Formula	Space group	System	Theory	Remark	Surface energy [J/m2]
(010)-oriented AuTe2Cl surface	Cm, monoclinic	4.0 Å thick layer	HSE06	doubtful: it includes the strain energy of another functional's geometry	0.26
TaNi7As2	I4/mmm	(100) surface, 7.3 Å film	PBEsol	-	1.88